DFT-r2SCAN gives orthorhombic Cr1 Ir1 Ni2 [Pmma, orthorhombic] a formation energy of -0.05 eV/atom.